Relaxed structures from a DFT study of the aqueous oxidation of the Ge-H bond of GeH2(SiH3)-H (a cluster model of SiGe) by H2O2 with HCl; 3 further explicit waters, its parts already together, one-step oxidation

They can include metastable forms and fragments. Learned potentials proposed many of the starting structures.

The reactants' complex (1 Cl, 1 Ge, 15 H, 5 O and 1 Si atoms, singlet), relaxed in B3LYP-D4 in a continuum of water:
23
pbc="F F F"
Si -0.877 -2.192 2.26
Ge 1.447 -1.704 1.992
H 1.876 -1.876 0.516
O 0.169 -1.089 -1.674
O 1.123 -0.409 -2.503
Cl 1.753 2.396 -1.374
O -1.204 2.565 -2.439
O -1.605 0.658 -0.784
O -0.197 1.811 1.002
H -1.699 -1.278 1.428
H -1.271 -2.027 3.683
H -1.155 -3.593 1.849
H 1.764 -0.252 2.404
H 2.317 -2.653 2.841
H 0.532 2.058 0.38
H 1.258 0.475 -2.057
H 0.714 -1.472 -0.956
H -0.237 2.643 -2.253
H -1.557 1.398 -1.502
H -0.987 -0.065 -1.113
H -1.11 1.07 0.027
H -1.268 2.32 -3.376
H 0.214 1.218 1.652

The products' complex (1 Cl, 1 Ge, 15 H, 5 O and 1 Si atoms, singlet), relaxed in B3LYP-D4 in a continuum of water:
23
pbc="F F F"
Si -2.883 0.501 -1.265
Ge -2.099 0.563 0.996
H -0.113 -0.57 1.757
O 0.505 -1.609 -0.832
O -0.853 -0.797 1.139
Cl 1.75 -0.17 2.74
O 2.554 -2.289 0.591
O 1.231 0.598 -1.891
O 1.555 1.965 0.423
H -1.815 0.962 -2.186
H -4.061 1.396 -1.384
H -3.276 -0.887 -1.616
H -3.184 0.231 2.04
H -1.365 1.859 1.385
H 0.78 -0.743 -1.322
H -0.114 -1.294 -0.055
H 2.415 -1.633 1.321
H 1.349 -1.937 -0.356
H 3.409 -2.054 0.197
H 1.34 1.154 -1.071
H 0.506 1.009 -2.388
H 0.73 2.437 0.62
H 1.639 1.308 1.156

The reactants' complex (1 Cl, 1 Ge, 15 H, 5 O and 1 Si atoms, singlet), relaxed in B3LYP-D4 in a continuum of water:
23
pbc="F F F"
Si 2.911 0.24 0.713
Ge 2.135 -1.505 2.149
H 0.758 -1.172 2.754
O -0.572 0.771 1.127
O -1.205 1.677 0.212
Cl -2.218 -0.739 -2.826
O -3.4 0.708 -0.35
O -0.783 -1.535 -0.131
O -0.159 1.428 -1.998
H 2.191 0.216 -0.586
H 4.361 0.056 0.437
H 2.721 1.572 1.342
H 2.012 -2.829 1.366
H 3.129 -1.726 3.309
H -0.625 -0.123 0.653
H -0.676 1.599 -0.747
H 0.082 -1.927 -0.328
H -4.066 1.376 -0.583
H -3.179 0.234 -1.195
H -2.207 1.295 0.019
H -1.199 -1.372 -1.01
H -0.737 0.721 -2.392
H 0.729 1.035 -1.937
